Compound & Space group & Case & Functional & Remark & Result \\
\hline
Zr6MnSb2 & P-62m & - & r2SCAN + spin-orbit coupling & - & orbital magnetic moment of manganese with spins along c -0.003 μB; orbital magnetic moment of manganese with spins along [210] -0.007 μB \\
Ti$_{0.9}$Mg$_{0.1}$O$_{1.9}$/4H-SiC & - & - & DFT (r2SCAN) & a learned potential made the glass & gate dielectric density 3.285 g/cm³; gate dielectric optical permittivity ε$_{opt}$ 4.474 \\
Sc3Mg2Ir & Cmmm & 193Ir Mössbauer spectrum & DFT (r2SCAN) & - & iridium quadrupole splitting Δ 1.04 mm/s; V$_{zz}$ at the Ir nucleus 6.71 ×10²¹ V/m²; η$_{Q}$(Ir) 0.18 \\
LiBa$_{2}$ReN$_{4}$ & P2$_{1}$/m, monoclinic & Mn$_{\mathrm{Li}}$, in the growth regime where the defect forms most readily & r2SCAN with HSE06 band edges & further charges may be stable & charge-state 0 formation energy (E$_{F}$ at the VB maximum) 0.57 eV \\